hcp hafnium in P63/mmc, +1% biaxial strain in the (10-10) plane / DFT-r2SCAN / lattice constant c 5.090 Å / density 13.11 g/cm³ / mean distance to the nearest neighbour 3.144 Å / shortest distance from Hf to its first shell of neighbours 3.144 Å / longest distance from Hf to its first shell of neighbours 3.231 Å / strain normal to the (10-10) plane -0.721 %; vs observed: unstrained Hf (hcp (A3), P63/mmc): a = 3.188, c = 5.044 Å (293 K); unstrained Hf (hex, P63/mmc): density 13.1 g/cm³
orthorhombic HfTiNbGa in Cmm2 / DFT-PBEsol / calculated band gap 0.00 eV
rhombohedral InGa5AlP7 in R3m / DFT-PBEsol / lowest optical phonon at the zone centre (negative if imaginary) 39.94 cm⁻¹
tetragonal CaSn2As in P4/mmm / DFT-HSE06 / density of states within about 0.2 eV of the Fermi level 0.446 states/eV per atom
tetragonal LaNiPdAs2 in I-4m2, +1.5% biaxial strain in the (110) plane / DFT-HSE06 / calculated band gap 0.00 eV
kesterite-type CZTS, +1.2% biaxial strain in the (001) plane / DFT-HSE06 / calculated smallest direct gap 1.250 eV
L12 Pt3In / PET-OMat-S (machine-learned potential) (remark: without LO-TO splitting) / highest zone-center phonon frequency 175 cm-1
tetragonal magnesium orthosilicate (Mg2SiO4) in I-42d / r2SCAN+D3(BJ)-ATM / mean electronic relative permittivity 2.671 / long-wavelength refractive index (mean over directions) 1.634 / birefringence (extraordinary less ordinary index) -0.013; vs observed: Mg2SiO4 (forsterite): refractive index 1.67 (at 589 nm, single value for birefringent crystal); Mg2SiO4 (forsterite, Pnma): size of the birefringence 0.035 (at 589 nm, gamma minus alpha)